Hg7S5SeTe (No. 160)
functional: PET-OMat-S (machine-learned potential)
frequency of the lowest Γ-point optical mode (negative values denote imaginary frequencies): 13.50 cm^-1

ZnLuAlSeTe3 (P1)
functional: MACE-MPA-0 (machine-learned potential)
frequency of the lowest Γ-point optical mode (negative values denote imaginary frequencies): 45.19 cm^-1